| Formula | Symmetry | Theory | D(E_F) [per eV per atom] |
|---|---|---|---|
| La3Si2O | C2/c | DFT-r2SCAN | 0.55 |
| calcium platinum germanide (Ca3Pt2Ge3) | Cmcm | DFT-r2SCAN | 0.46 |
| La2CuAl6Si4 | R-3m | DFT-r2SCAN | 0.24 |
| LaIrGa2 | P21/m | DFT-r2SCAN | 0.59 |